1. Ba3Nb4O12 [Im-3m, cubic], neutral missing O atom, O-rich growth conditions: r2SCAN formation energy 6.37 eV
2. BiGaSe3 [Ama2, orthorhombic], neutral missing Se atom, Se-rich growth conditions: r2SCAN+D4 formation energy 2.05 eV
3. BaAg6Sn2 [P4/mmm, tetragonal], neutral missing Sn atom, Sn-rich growth conditions: r2SCAN+rVV10 formation energy 1.49 eV
4. LaAgOSe [P4/nmm, tetragonal], neutral missing La atom, La-rich growth conditions: r2SCAN formation energy 10.37 eV
5. lithium vanadyl silicate (Li2VSiO5) [P4/nmm, tetragonal], neutral missing Si atom, Si-rich growth conditions: r2SCAN+U formation energy 7.93 eV
6. Ca2Pt2Si [Fdd2, orthorhombic], neutral missing Pt atom, Pt-rich growth conditions: r2SCAN formation energy 2.61 eV
7. K2PdS2 [Immm, orthorhombic], neutral missing S atom, S-rich growth conditions: r2SCAN formation energy 2.73 eV
8. Na2PdO2 [Immm], neutral O vacancy, O-rich: r2SCAN formation energy 3.31 eV
9. ZnAl2Se4 [I-4], neutral Al vacancy, Al-rich: r2SCAN formation energy 4.40 eV
10. CuPtS2 [C2/m], neutral Cu vacancy, Cu-rich: r2SCAN formation energy 0.05 eV
11. Zn2NiTa2O8 [C2/c, monoclinic], neutral missing O atom, O-rich growth conditions: r2SCAN+U formation energy 5.10 eV
12. BaLu2O4 [Cmcm, orthorhombic], neutral missing Lu atom, Lu-rich growth conditions: r2SCAN formation energy 12.28 eV
13. Ga2GeTe [I-42d, tetragonal], neutral missing Te atom, Te-rich growth conditions: r2SCAN formation energy 3.28 eV
14. PbGaO(BO3) [Pnma], neutral B vacancy, B-rich: r2SCAN formation energy 9.36 eV
15. manganese metagermanate ilmenite, neutral missing O atom, O-rich growth conditions: r2SCAN formation energy 4.83 eV
16. La2InH2 [I4/mmm, tetragonal], neutral missing La atom, La-rich growth conditions: r2SCAN formation energy 3.09 eV
17. Cu2CdIn2Se5 [C2221], neutral Cu vacancy, Cu-rich: r2SCAN formation energy 0.39 eV
18. Hf6N5 [C2/m, monoclinic], neutral missing N atom, N-rich growth conditions: r2SCAN formation energy 3.42 eV
19. Cd2BeO3 [Cmc2_1, orthorhombic], neutral missing O atom, O-rich growth conditions: r2SCAN formation energy 3.06 eV
20. Ag2ZrTe3 [C2/m, monoclinic], neutral missing Te atom, Te-rich growth conditions: r2SCAN+rVV10 formation energy 2.30 eV
21. HgSnS3 [C222_1, orthorhombic], neutral missing Hg atom, Hg-rich growth conditions: r2SCAN formation energy 2.12 eV
22. Cs12KAu4 [Im-3, cubic], neutral missing K atom, K-rich growth conditions: r2SCAN formation energy 0.06 eV
23. YIrO4 [P21/c], neutral O vacancy, O-rich: r2SCAN formation energy 2.27 eV
24. CuBe2GaTe4 [I-42m, tetragonal], neutral missing Cu atom, Cu-rich growth conditions: r2SCAN formation energy 0.44 eV